First-principles data

According to r²SCAN, CoMn₂Sn (F4̄3m) ([111] axis strained uniaxially by -2.4%) has a V/N of 14.7 Å³/atom.
At the vdW-DF3-opt2 level, HgPb2Cl4 (C2/m) shows a V/N of 34.6 Å³/atom.
According to PBEsol, HfN₃NbTi (P312) has a D(E) averaged from about 0.4 eV below to about 0.4 eV above EF of 0.511 states/eV per atom, a Voigt–Reuss–Hill shear modulus of 167.8 GPa, a Hill-averaged Young's modulus of 420.9 GPa, a C11 of 474.8 GPa, a C12 of 148.7 GPa and a C13 of 179.5 GPa.
According to PET-MAD-S 1.6 (machine-learned potential), F₆NaRbZn (P312) has a K0 of 23 GPa.